Calculated properties

## α-quartz GeO₂ in #152, Al-on-Ge substitution
r2SCAN results
remark: the spin is unsure; this charge state isn't settled
on-site magnetic moment of Al in the +3 charge state, integrated over the PAW sphere: 0.00 μB

## monoclinic B4 C1 in #8, interstitial Al atom
r2SCAN results
remark: the spin is unsure; a lower state may be missing
on-site magnetic moment of Al in the -2 charge state, integrated over the PAW sphere: 0.07 μB